According to PBEsol with a finer k-mesh on r2SCAN+rVV10 geometries, an orthorhombic (Pca2_1) Hf0.5Zr0.5O2(001) ferroelectric capacitor with Ti-terminated TiN(111) electrodes at zero bias (8 cation planes thick, ordered alloy, rock-salt TiN strained to fit the film, abrupt single-domain model, polarization counted from cubic fluorite, with Ti in place of all the outermost cations at its top interface, at the bottom electrode) (remark: the same calculation in r2SCAN+rVV10 missed its lab check; sensitive to spin; electrons in the film probably pin an interface's barrier; includes any change in the interface's bonding) has a change in electron barrier height on polarisation reversal (pointing away from the electrode minus towards it) of 0.39 eV.